DFT results

Formula & Space group & System & Functional & Result \\
\hline
monoclinic Ag2Zn3 & C2/m, No. 12 & - & r²SCAN & magnetization M 0.00 μ_B/atom \\
monoclinic Fe5Al4Si & C2/m, No. 12 & - & r²SCAN & formation energy from the elements -0.19 eV atom⁻¹ \\
NbMo & Fd-3m & (110) surface & r²SCAN & specific surface energy 2.68 J/m² \\
monoclinic LiLa(CN2)2 & P2_1/m, No. 11 & - & r²SCAN & incompressibility 82 GPa \\